Within BEEF-vdW, a slab cut parallel to the (001) plane of TiPtAu (thickness: approx. 8 Å, indexing: ordered cell) is found to have a near-Fermi-level density of states (DOS, window half-width ≈ 0.2 eV) of 0.936 states/eV per atom.

Within DFT-r2SCAN, the (11-20) face of Al₄P₃As (P3m1, #156) (3.9 Å thick film) is found to have an E_surf of 0.76 J m⁻².

Within DFT-PBEsol, a slab cut parallel to the (100) plane of Zr₂Co₂Sn (thickness: approx. 11 Å, indexing: ordered cell, substitution: Mn for outermost Co) is found to have an E_vac − EF of 3.78 eV.

Within DFT (LDA), the (10-10) face of NaGeSb (P6₃mc, #186) (3.5 Å thick film) is found to have a conduction band minimum below the vacuum level of 4.04 eV.

RhPt3 (Pm-3m) was studied in DFT-r2SCAN, where its unit-cell edge length a equals 3.906 angstrom, its ρ equals 19.18 g/cm3, its mean nearest-neighbour (NN) spacing equals 2.762 angstrom and its shortest interatomic distance equals 2.762 angstrom.

A bismuth-on-arsenic substitution in BaNbNiAs₂ (I-4m2, #119) (1-in-10 replacement) was studied in DFT-r2SCAN, where its unit-cell edge length a equals 4.056 angstrom, its cell length c equals 13.85 angstrom, its average distance from the dopant site to its 4 nearest neighbors equals 2.745 angstrom and its atomic volume change ΔΩ/Ω0 equals 2.443 %.

Within DFT-r2SCAN, a neutral He interstitial in HgSnAs2 (I-42d) (32-atom cell) is found to have a theoretical energy of the lowest unoccupied state relative to the highest occupied state of 0.000 eV.

The (110) face of V₃PdCu (I4mm, #107) (4.2 Å thick film) was studied in DFT-HSE06, where its theoretical band gap Eg equals 0.00 eV.